CH3F adsorbed on Si-terminated ZrSi2(021) (axes c < a < b) / rev-vdW-DF2 / d(F_ads–Zr_surf), shortest: 2.55 angstrom / r_max(C–H), adsorbate-internal bonds: 1.10 angstrom / C–F bond length in the adsorbate: 1.43 angstrom